Simulation summary

trigonal KMnTeO6 (P312, no. 149)
functional: r²SCAN
enthalpy of formation: -1.4 eV per atom

orthorhombic BaHf2F11 (Ibam, no. 72)
functional: r²SCAN
orbital-resolved DOS at EF for Ba 5d (eV⁻¹ per Ba atom): 0.024
orbital-resolved DOS at EF for Hf 5d (eV⁻¹ per Hf atom): 0.006
orbital-resolved DOS at EF for F 2p (eV⁻¹ per F atom): 1.05